First-principles data

NaTlI2 in R3m, rhombohedral by DFT-HSE06 -> calculated minimum direct energy gap 3.351 eV